Within HSE06, Cu3In [I4/mmm, #139] is found to have an enthalpy of formation of 0.0 eV per atom.
Zn3Se2Te [P3m1, #156] was studied in PET-OMAD-S (machine-learned potential), where its enthalpy of formation equals -0.6 eV per atom.
Within LDA, SrCd2PbTeSe3 [Pm] is found to have an enthalpy of formation of -0.8 eV per atom.
Within HSE06, VWN2 [Pmm2] (remark: doubtful: it includes the strain energy of another functional's geometry) is found to have an enthalpy of formation of -0.8 eV per atom.